DFT results

Task: estimate the r2SCAN on HSE06 geometries result for a complex of Ga-site Mg and Ga-site Fe in monoclinic gallia (S = 5/2 center of charge -1 and roughly C1 symmetry, on one Ga site coordinated by 6 O at 2.00 Å on average and another by 6 O at 2.00 Å on average).
Answer: integrated spin density summed over all Fe sites 4.18 electrons, integrated spin density summed over all Ga sites 0.04 electrons, integrated spin density summed over all Mg sites 0.00 electrons and integrated spin density summed over all O sites 0.77 electrons